DFT results

We ran DFT (r2SCAN) on HfPtCuIn (F-43m) and found that its calculated density is 13.54 g/cm³, its average nearest-neighbor distance is 2.802 Å, its lattice parameter a is 6.470 Å and its ⟨d_NN⟩ (Pt site, 8-fold coordination) is 2.802 Å.